Computed values

Ag<sub>3</sub>In<sub>5</sub>Sn [Cm, No. 8] / DFT (PBEsol) / DOS within ~0.4 eV of E<sub>F</sub>: 0.392 states/eV per atom